DFT results

Task: estimate the r2SCAN+rVV10 on r2SCAN geometries result for an extra Ir atom in amorphous La2O3 (charge +1, Fermi level at mid-gap, mean over cells' lowest sites) (remark: not checked against measurements; a learned potential made the glass; the glass settled further in some cells).
Answer: E_sol (ref. bulk Ir) 1.36 eV and solution energy (atomic Ir reference) -6.21 eV

Q: What does PBEsol on rescaled r2SCAN geometries give for phosphorus interstitial migration in VSi₂ (P6₂22, hexagonal) (via a kick-out step in which P replaces a lattice Si atom) (remark: not checked against measurements; a lower path may have been missed)?
A: The 3D migration energy barrier E_m without zero-point correction is 1.37 eV and the activation energy for three-dimensional migration including r2SCAN zero-point energy is 1.34 eV.

Q: What does rev-vdW-DF2 give for an ordered monolayer of the carboxylic acid C12H25NO2 (R-COOH → RCOO* + H*, R = 11-aminoundecyl, H* on a surface anion) on α-Al₂O₃ (surface orientation (0001), no adsorbates) (3.41 × 10¹⁴ molecules/cm², 2 per cell) (remark: this kind of calculation missed its lab check; such tilts were far too large)?
A: The average chain tilt angle with respect to the surface normal is 53 degrees.

Q: What does LAK ΔSCF on r2SCAN geometries give for a Zn atom (neighbours O at 1.97, 1.99 and 2.03 Å; H at 1.56 Å; nearest metal Zn at 2.90 Å; 1.56 Å from the defect) at interstitial H (charge -1; as H on metal; nearest metals Zn at 1.6 Å, Ga at 2.6 Å, Zn at 2.7 Å, Zn at 3.0 Å and Ga at 3.0 Å) in a-GaZnO (Ga:Zn = 1:5) (remark: not checked against measurements; a learned potential made the glass; usually not the lowest form at this charge; includes a lasting rearrangement of the glass; without the cell's charged background, about 0.2 eV higher per unit of positive charge)?
A: The XPS chemical shift ΔE_b of the Zn 2p level relative to its mean in the defect-free film is 0.00 eV.

Q: What does LAK on r2SCAN geometries give for a Ga atom (bonded to 4 O; 3.29 Å from the defect) at an O vacancy holding one H (charge +1; as H on metal; the missing O was bonded to 2 In and 2 Zn; nearest metals Zn at 2.0 Å, In at 2.1 Å, In at 2.1 Å, Ga at 3.7 Å and Ga at 3.7 Å) in In-Ga-Zn oxide (amorphous, 5:1:6 metal atomic ratio) (remark: such values missed their lab check; a learned potential made the glass; includes a lasting rearrangement of the glass)?
A: The ⁷¹Ga C_Q is -12.4 MHz.

Task: estimate the HSE06//r2SCAN+rVV10 result for Si(100)-(2×1), with one H on each dimer atom, after adsorbing 2.5 HF per nm² (1.18 nm² cell) (remark: a rebuilt layer, which a real surface needn't reach; r2SCAN+rVV10 missed its lab check on level shifts).
Answer: vacuum-level shift ΔE_vac from the unmodified surface, with the slab-interior potential as reference 0.41 eV

Task: estimate the optB88-vdW//rev-vdW-DF2 result for Co(acac)2 adsorbed on Al/Co-terminated CoAl(110) (acac: acetylacetonate) (remark: the same calculation in rev-vdW-DF2 missed its lab check on binding energies; the program warned about an electronic state).
Answer: harmonic Gibbs free energy of adsorption at 10 Pa and 200 °C -1.29 eV, harmonic Gibbs free energy of adsorption at 10 Pa and 300 °C -0.90 eV and harmonic Gibbs free energy of adsorption at 10 Pa and 400 °C -0.52 eV

Q: What does LAK give for Ru on Hf's site in a stack of amorphous HfO2 between Ru(0001) electrodes (8.5 Å from the electrode's outer plane at interface 1, in the amorphous HfO2, at a site bonded to 7 O, 10.5×10¹³ per cm²) (remark: one site in one model; includes a wider rearrangement of the stack; far spins add noise; not checked against measurements)?
A: The ΔH_f at the metal electrode's Fermi level, hcp Ru and hcp Hf references is 7.40 eV.

Task: estimate the r2SCAN+rVV10 result for a C atom (bonded to O and Mo; one of 6 alike) of intact adsorbed Mo(CO)6 on amorphous HfO₂ with a surface fluorine density of 6.7 nm⁻² (adsorption density 0.84 nm⁻²) (remark: one small patch, and a learned potential made the glass; the surface is metastable, as it has a lower form).
Answer: d(C–O) 1.14 angstrom, d(C–Mo) 2.07 angstrom and height along the surface normal, measured from the adsorbate-free slab's topmost heavy atom 3.0 angstrom

Task: estimate the HSE06 ΔSCF on r2SCAN+rVV10 geometries result for a C atom (in C7H8OSi; bonded to H and 2 C; one of 5 alike) of the adsorbed product of the step O-H* + O-SiPh(OMe)2* → (O)2SiPh(OMe)* + MeOH (earlier: SiPh(OMe)3 binds at O-H and loses OMe as MeOH) on amorphous SiO₂ with a surface OH density of 4.1 nm⁻² (adsorption density 0.69 nm⁻²) (remark: not checked against measurements; one small patch, and a learned potential made the glass; the surface is metastable, as it has a lower form; the product may have lower forms).
Answer: core-level C 1s binding-energy shift (relative to C bonded to H and 2 C in gaseous SiPh(OMe)3, a mean over 2 such atoms) 0.22 eV

Task: estimate the r2SCAN+rVV10 result for a shorted capacitor of tetragonal (P4mm) PbTiO3 (001) on SrO-ended SrRuO3(001) and under SrO-ended SrMoO3(001) (17 cation planes thick, ending in TiO2, cubic perovskite SrRuO3 and cubic perovskite SrMoO3 strained to fit the film, abrupt single-domain model, polarized away from the top interface, planes counted from the interface that the polarization points away from) (remark: not checked against measurements).
Answer: out-of-plane polar shift between the cation and anion sublattices at cation layer 13 0.26 angstrom, out-of-plane polar shift between the cation and anion sublattices at cation layer 14 0.32 angstrom, out-of-plane polar shift between the cation and anion sublattices at cation layer 15 0.24 angstrom, out-of-plane polar shift between the cation and anion sublattices at cation layer 16 0.29 angstrom and out-of-plane polar shift between the cation and anion sublattices at cation layer 17 0.19 angstrom

Q: What does HSE06 on r2SCAN geometries give for a Zn atom (bonded to 4 O; 3.89 Å from the defect) at interstitial H (charge -1; as H on metal; nearest metals In at 1.9 Å, In at 1.9 Å, In at 2.5 Å, In at 3.1 Å and In at 3.4 Å) in a-InZnO (In:Zn = 2:1) (remark: such values missed their lab check; a learned potential made the glass; the structure isn't a minimum in HSE06; usually not the lowest form at this charge; includes a lasting rearrangement of the glass)?
A: The ⁶⁷Zn quadrupole coupling constant (C_Q) is -24.1 MHz.

Task: estimate the PBEsol ΔSCF on r2SCAN+rVV10 geometries result for an O atom (bonded to W, and to Al of the surface) of intact adsorbed WOCl4 on pristine NiAl(110) (adsorption density 1.08 nm⁻²) (remark: not checked against measurements; partly dissociated, with a bond stretched by over 18%).
Answer: O 1s BE shift (after adding the work function of the surface without adsorbates, reference: O attached to W in WOCl₄ vapor) -3.15 eV

Q: What does DD-r2SCAN give for a Mg_{Si}-Ge_{Si} pair in 4H-SiC (P6₃mc, hexagonal) (at the h site of Si and the k site of Si, spin moment 2 μB in charge state 0 and 1 μB in charge state -1) (remark: the pair isn't bound at some charges; the carrier changes its orbital on the way; such barriers missed their lab check, and real ones can be far lower)?
A: The nonradiative hole capture barrier in the Marcus approximation, charge state -1 before capture is 0.18 eV.

Q: What does PBEsol on HSE06 geometries give for K on Al's site in wurtzite AlN (P63mc) (charge +1, spin 3/2, about C3v symmetry, nucleus: K with 5 N at 2.33 to 2.92 Å, part of the defect, 2.33 Å from the atom with the most spin) (remark: a state with opposed spins is lower; the ground state is unsure)?
A: The e²qQ/h of ³⁹K is -3.27 MHz and the spin-up minus spin-down electron count in the atom's Voronoi cell is 0.135 electrons.

Q: What does rev-vdW-DF2 give for the band of the rock of CH3 bonded to N (the highest in wavenumber of 3 such; one mode per cell) at the reacting site after the step SiMe3(NMe2) → SiMe3* + NMe2* on bare MgO(100) (1.4 nm² cell) (remark: not checked against measurements; the product may have lower forms)?
A: The out-of-plane IR intensity per cell is 5.4 km/mol.

Task: estimate the r2SCAN+rVV10 result for the reaction Sc* + TMEDA(g) → Sc(TMEDA)* (TMEDA = tetramethylethylenediamine) at a top Sc atom (originally bonded to 6 F) on hexacoordinate site on the (100) face of ScF₃ (1.62 nm² surface cell) (remark: not checked against measurements).
Answer: reaction energy of the ligand's uptake -2.63 eV

Q: What does r2SCAN give for Au at the coincidence interface of Cu(111) with Ta-terminated WC-type TaN(0001) (most stable site, one solute atom per 0.66 nm², matched at 4:3 surface cells, rotated by 30°, TaN strained by -0.6% and -0.6%) (remark: an idealized interface, with no sites tried inside the TaN)?
A: The shortest Au-Cu distance from the solute is 2.45 angstrom, the shortest Au-Ta distance from the solute is 2.62 angstrom, the QTAIM charge of the Au solute is -0.84 e and the gold solute atomic volume from Voronoi analysis is 13.6 Å^3.

Q: What does r2SCAN give for interstitial H near the interface of amorphous Al2O3 on ZnO(11-20) (4.2 Å into the amorphous Al2O3 from interface 2, bonded to 1 O at charge +1, bonded to 1 Al at charge -1, Fermi level at the VBM of ZnO, against H2 molecules) (remark: one site in one model; includes a wider rearrangement of the stack; not checked against measurements)?
A: The formation energy (q = -1) is 2.87 eV.

Q: What does harmonic transition-state theory on rev-vdW-DF2 give for the CH₃CH(CH₂)CH₃* → CH₃C(CH₂)CH₃* + H* step on a θ-CuAl₂(101) slab with mixed Al/Cu termination (remark: this method missed its lab check on barriers)?
A: The 200 °C forward rate constant, log10(k/s⁻¹) is 3.1, the 300 °C forward rate constant, log10(k/s⁻¹) is 4.8, the 400 °C forward rate constant, log10(k/s⁻¹) is 6.0 and the log10 of the reverse rate coefficient in s⁻¹ per surface site at 300 °C, for unit coverages of the reacting species is 7.5.

Q: What does rev-vdW-DF2 with HSE06 band edges give for As on Zn's site in MgZn3Se4 (P-43m) (an ordered alloy, with the pure elements as reservoirs) (remark: not checked against measurements)?
A: The formation energy for E_F in the middle of the band gap is 2.34 eV and the equilibrium charge state for a mid-gap Fermi level is 1 e.

Q: What does r2SCAN+rVV10 give for the band of the bend of OH bonded to Ge (4 modes per cell) at the reacting site before the step O-H* + SiMe3(NMe2) → O-SiMe3* + HNMe2 on Ge(100)-2×1 saturated with one OH and one H per dimer (OH groups aligned on one side of the row) (cell area 1.3 nm²) (remark: not checked against measurements)?
A: The out-of-plane IR intensity per cell is 140 km/mol.

Task: estimate the RPBE//rev-vdW-DF2 result for the reaction N2H4* → 2 NH2* on Ir(211) precovered with 1.6 hfac per nm² (1.82 nm² cell, hfac: hexafluoroacetylacetonate) (remark: the clean surface's cell may differ in width).
Answer: E_TS(covered) − E_TS(clean), both relative to the gas phase -0.57 eV

Task: estimate the r2SCAN result for an O vacancy near the interface of orthorhombic HfO2(100) on amorphous SiO2 (5.9 Å into the amorphous SiO2 from interface 2, at a site bonded to 2 Si, Fermi level at the VBM of orthorhombic HfO2, against O2 molecules) (remark: one site in one model; not checked against measurements).
Answer: formation energy (q = +2) 3.66 eV, formation energy (q = +1) 5.16 eV and formation energy (q = 0) 5.21 eV